r2SCAN+D3(BJ) predicts that CuZnVO4 (Cmcm) (remark: doubtful) has a hole mass (harmonic mean over directions) of 3.488 m_e.
TM predicts that Mg2Ge4TeS2Se3 (Cm) has a hole mass (harmonic mean over directions) of 0.303 m_e.
PBEsol+D3(BJ) predicts that AgNa2BiBr6 (R3) has a hole mass (harmonic mean over directions) of 0.838 m_e.
rev-vdW-DF2 predicts that LaLu3S8 (P1) has a hole mass (harmonic mean over directions) of 0.997 m_e.
PBEsol predicts that Mg2Ag2Ga2Se3S3 (P1) has a hole mass (harmonic mean over directions) of 0.902 m_e, a shear modulus (Hill average) of 16.57 GPa, a Young's modulus (Hill average) of 45.45 GPa, a highest zone-centre vibration of the computed cell of 380.8 cm⁻¹, an energy of mixing from MgAgGaSe3 and MgAgGaS3 in the Cm structure of 4.235 meV/atom and a Poisson's ratio (Hill average) of 0.371.
rVV10 gives YSc3S6 (Cm) a hole mass (harmonic mean over directions) of 0.960 m_e, a shear modulus (Hill average) of 17.05 GPa, a Young's modulus (Hill average) of 44.76 GPa, a highest zone-centre vibration of the computed cell of 337.2 cm⁻¹, an energy of mixing from Sc2S3 and Y2S3 in the P-3m1 structure of 14.07 meV/atom and a Poisson's ratio (Hill average) of 0.312.
PBEsol gives KMg4Sb3 (R-3m) a hole mass (harmonic mean over directions) of 0.257 m_e, a shear modulus (Hill average) of 18.93 GPa, a Young's modulus (Hill average) of 46.78 GPa, an elastic constant C11 of 65.97 GPa and an elastic constant C12 of 25.29 GPa.
TM gives LiScTe2 (P3m1) a hole mass (harmonic mean over directions) of 0.297 m_e.
r²SCAN predicts that K2Mg2PAs (P4mm) (remark: doubtful) has a hole mass (harmonic mean over directions) of 0.728 m_e.
r²SCAN predicts that CaMg2NAs (P4/mmm) has a hole mass (harmonic mean over directions) of 0.172 m_e.
r²SCAN predicts that SnGe8Si3 (Pmm2) has a hole mass (harmonic mean over directions) of 0.102 m_e.
AM05 gives GeSiS4 (I-4) a hole mass (harmonic mean over directions) of 1.212 m_e.
r2SCAN+D3(BJ)-ATM gives InGa2AlO6 (R-3) a hole mass (harmonic mean over directions) of 1.870 m_e.
PBEsol gives In2Ga2AlP5 (R3m) a hole mass (harmonic mean over directions) of 0.213 m_e, a shear modulus (Hill average) of 40.87 GPa, a Young's modulus (Hill average) of 104.0 GPa, an elastic constant C11 of 136.7 GPa and an elastic constant C12 of 48.00 GPa.
r²SCAN predicts that Sc5Y3N8 (R-3m) has a hole mass (harmonic mean over directions) of 0.394 m_e.
AM05 predicts that Ga3AlBP5 (R3m) has a hole mass (harmonic mean over directions) of 0.254 m_e.
r2SCAN+D4 gives InGaSSe (Cm) a hole mass (harmonic mean over directions) of 0.370 m_e.
PBEsol gives Cu2AlGaI8 (C2) a hole mass (harmonic mean over directions) of 0.916 m_e, a shear modulus (Hill average) of 7.17 GPa, a Young's modulus (Hill average) of 17.08 GPa, a highest zone-centre vibration of the computed cell of 329.1 cm⁻¹, an energy of mixing from CuGaI4 and CuAlI4 in the I-4 structure of -0.016 meV/atom and a Poisson's ratio (Hill average) of 0.190.
r²SCAN gives PbZnHg2S4 (I-42m) a hole mass (harmonic mean over directions) of 0.715 m_e, a highest zone-centre vibration of the computed cell of 297.9 cm⁻¹ and an energy of mixing from PbHg3S4 and PbZn3S4 in the I-42m structure of -12.73 meV/atom.
mTASK predicts that CsTlO2 (R-3m) (remark: doubtful) has a hole mass (harmonic mean over directions) of 1.215 m_e.
r2SCAN-L predicts that Be2Si2PAs3 (C2) has a hole mass (harmonic mean over directions) of 0.262 m_e.
LDA predicts that LaH2I (P-3m1) has a hole mass (harmonic mean over directions) of 1.085 m_e, a shear modulus (Hill average) of 19.75 GPa, a Young's modulus (Hill average) of 49.85 GPa, an elastic constant C11 of 105.2 GPa and an elastic constant C12 of 31.16 GPa.
AM05 gives Ba2Bi2S5 (C2/m) a hole mass (harmonic mean over directions) of 0.357 m_e.
vdW-DF-cx predicts that RbPbIrH6 (F-43m) (remark: doubtful) has a hole mass (harmonic mean over directions) of 1.314 m_e.
r²SCAN predicts that Be2Ge2PAs3 (C2) has a hole mass (harmonic mean over directions) of 0.206 m_e.
r²SCAN gives Na2AuPO4 (I-42m) a hole mass (harmonic mean over directions) of 1.609 m_e.
r2SCAN+rVV10 gives Pb2TeBr2 (R-3m) a hole mass (harmonic mean over directions) of 0.709 m_e.
r²SCAN gives Fr2KYCl6 (Fm-3m) (remark: doubtful) a hole mass (harmonic mean over directions) of 2.493 m_e.
LDA gives CsKLiInCl6 (P3m1) a hole mass (harmonic mean over directions) of 1.749 m_e.
r²SCAN predicts that CdHg4Zn3Te8 (R3m) (remark: doubtful: the gap is so narrow that the bands may be inverted) has a hole mass (harmonic mean over directions) of 0.068 m_e.
r²SCAN gives Mg3CdZn2Se6 (P3m1) a hole mass (harmonic mean over directions) of 0.503 m_e.
PBEsol+D3(BJ)-ATM predicts that MgHfIrGa (F-43m) has a hole mass (harmonic mean over directions) of 0.540 m_e, a shear modulus (Hill average) of 59.21 GPa, a Young's modulus (Hill average) of 158.9 GPa, an elastic constant C11 of 193.0 GPa and an elastic constant C12 of 154.7 GPa.